Computed values

Compound; System; Method; Remark; Number of broken back bonds per cell
Si(111), with one H on each top Si atom, after adsorbing 3.5 HCl per nm²; 1.15 nm² cell; r²SCAN+rVV10; a rebuilt layer, which a real surface needn't reach; 5
OH-terminated amorphous Al2O3 (restructured, HF uptake of 1.8 molecules nm⁻²); surface unit cell of 1.11 nm²; r²SCAN+rVV10; "a rebuilt layer, which a real surface needn't reach; one patch of a glass that a learned potential made"; 1
initially bare ZrO2(-111) (monoclinic phase), 0.8 O/nm² exchanged, 2 Cl in for every O out; surface unit cell of 1.33 nm²; r²SCAN+rVV10; -; 0.0
AlN(10-10), initially unterminated, after 1.1 N/nm² were exchanged for 3 Br each; surface unit cell of 0.93 nm²; r²SCAN+rVV10; -; 0.0